Simulation summary

When largely disordered CuZr deposited on a-HfO<sub>2</sub>, with 2 interfacial O atoms per nm² is calculated with r²SCAN with HSE06 band edges (remark: a learned potential made the glass; doubtful), the barrier height Φ<sub>Bp</sub> is 4.347 eV.
We ran r²SCAN+rVV10 on Pm-3m YZn(110) on C2/m Y2Si2O7(110) and found that its minimum atom–atom distance between film and substrate is 2.24 Å and its interface dipole (ID) is 1.13 eV.
Experimentally, Ag on ZrO2 has a work of adhesion of 0.43 J/m² (liquid metal). When baddeleyite-structured zirconia(001) covered by silver(001) is calculated with r²SCAN+rVV10 (remark: this method failed a lab check: a work of adhesion's change between two substrates), the work of interfacial separation per unit area is 0.78 J/m2, the interfacial work of adhesion (bounded above by 2γ of the metal) is 0.78 J/m2 and the wetting angle is 113 deg.
When 1L-PdSe<sub>2</sub> in contact with zirconium carbide (100) is calculated with r²SCAN+rVV10 (remark: the sheet didn't stay whole), the work per unit area to rigidly separate the interface is 1.104 J/m2, the interfacial spacing is 2.622 Å, the WF of the contact is 3.996 eV and the shift of the vacuum level caused by the 2D overlayer is 0.969 eV.
When I-42d CuBS2(103) on P63/mmc BaAgSb(0001) is calculated with r²SCAN+rVV10, the interface separation energy is 1.26 J/m2, the minimum atom–atom distance between film and substrate is 2.55 Å and the interface dipole (ID) is 2.84 eV.
When Bi_N at the Al<sub>0.25</sub>Ga<sub>0.75</sub>N/GaN(0001) interface (2.85×10¹⁴ per cm²) is calculated with r²SCAN, the dopant energy at the interface relative to that in bulk GaN is -0.02 eV, the dopant energy at the interface relative to that in bulk Al<sub>0.25</sub>Ga<sub>0.75</sub>N is -0.45 eV and the partition energy in Al<sub>0.25</sub>Ga<sub>0.75</sub>N relative to GaN is 0.43 eV.
We ran r²SCAN with HSE06 band edges on WSi2 on InAs(110) (remark: this method failed a lab check: a barrier's change between two contacts on one III–V crystal; this method failed a lab check: a barrier's change between two nitrides or other such compounds on Si or Ge) and found that its barrier height Φ<sub>Bn</sub> is -0.64 eV and its barrier height Φ<sub>Bp</sub> is 0.89 eV.
We ran HSE on NiGe(010)/Ge(001) interface with interstitial Cl (1.55×10¹⁴ per cm²) (remark: another sort of site lies lower; a nearly equal site gives another shift; a coarse k-mesh; a lone dopant may differ; an idealized interface; the same calculation in r2SCAN failed its lab check) and found that its dopant-induced shift of the electron Schottky barrier is 0.02 eV.
We ran r²SCAN+rVV10 on triclinic HZO(110) [baddeleyite (110)] on CaGe<sub>2</sub>O<sub>5</sub>(10-1) and found that its interface separation energy is 1.75 J/m2, its minimum atom–atom distance between film and substrate is 1.75 Å and its interface dipole (ID) is -2.47 eV.
When iridium(110) on a Ga<sub>2</sub>AsP(100) [zincblende (110)] substrate is calculated with r²SCAN+rVV10 with HSE06 band edges (remark: this method failed a lab check: a barrier's change between two metals on one substrate), the barrier height Φ<sub>Bn</sub> is 0.95 eV and the barrier height Φ<sub>Bp</sub> is 0.81 eV.
When tantalum(V) nitride (110) covered by platinum(111) is calculated with r²SCAN+rVV10 (remark: this method failed its lab check), the work of interfacial separation per unit area is 2.06 J/m2, the interfacial work of adhesion (bounded above by 2γ of the metal) is 2.06 J/m2 and the wetting angle is 91 deg.
When Hf<sub>3</sub>Y deposited on a-HfSiO<sub>4</sub> is calculated with r²SCAN with HSE06 band edges (remark: a learned potential made the glass; doubtful), the barrier height Φ<sub>Bp</sub> is 5.077 eV.